Within DD-PBE0 on HSE06 geometries, fluorine on the arsenic site in ZB GaAs (charge +1, spin 1/2, about Cs symmetry, nucleus: As with 4 Ga at 2.45 Å, 6.19 Å from the atom with the most spin, mean of 2 alike) (remark: this charge is never the stable one; rough, as it's sensitive to the k-mesh) is found to have a quadrupole coupling constant e²qQ/h of ⁷⁵As of -4.43 MHz.